formula; symmetry; system; method; remark; result
LaYO3; R-3; at 9 GPa; DFT-HSE06; -; "lattice constant a 5.894 angstrom; c-axis lattice parameter 14.84 angstrom; D_calc 6.154 g/cc; average nearest-neighbor distance 2.229 angstrom; shortest center-to-vertex distance in the O coordination polyhedron 2.206 angstrom; maximum first-shell O–neighbour separation r_max 2.471 angstrom"
Co4NbTi; No. 216; -; optPBE-vdW; -; "density of states within about 0.4 eV of the Fermi energy 1.572 states/eV per atom; spin polarization ratio near the Fermi energy -8.93 %; maximum local spin moment 0.368 μB"
AuCaLaSSe2; No. 63; P = 6 GPa; DFT-PBEsol; -; computed minimum direct band gap 1.177 eV
HfTa2Ge2; P4/mbm; -2% uniaxial strain along [110]; DFT-PBEsol; -; "density of states within about 0.2 eV of the Fermi energy 0.259 states/eV per atom; ΔE vs. the undeformed cell 5.385 meV per atom; uniaxial stress (tension positive) -5.241 GPa"
Rh10VW; No. 44; -; SevenNet-0 (machine-learned potential); -; V/N 14.2 A^3/atom
Ge2O7Pb3; No. 167; using the Pb3Si2O7 cell parameters; DFT-HSE06; -; computed minimum direct band gap 2.782 eV
CGe2Pb3; No. 44; P = 6 GPa; MS2; -; computed bandgap energy 0.00 eV
Au6Ba2GeSi; No. 99; P = 4 GPa; DFT-r2SCAN; -; computed bandgap energy 0.00 eV
HgMgS2Se2Zn2; No. 8; -; DFT-HSE06; -; B_0 59 GPa
Ti2NbSb; Ama2; -0.75% biaxial strain in the (001) plane; DFT-r2SCAN; -; "lattice constant a 5.197 angstrom; unit-cell edge length b 7.265 angstrom; c-axis lattice parameter 7.542 angstrom; D_calc 7.241 g/cc; average nearest-neighbor distance 2.683 angstrom; shortest center-to-vertex distance in the Ti coordination polyhedron 2.599 angstrom"
HfTaW6S12Se4; Imm2; -; r2SCAN+D3(BJ); -; computed bandgap energy 0.00 eV
BiHg3I3; No. 6; -; HSE12; doubtful: the gap is so narrow that the bands may be inverted; hole effective mass (harmonic mean over directions) 0.047 m0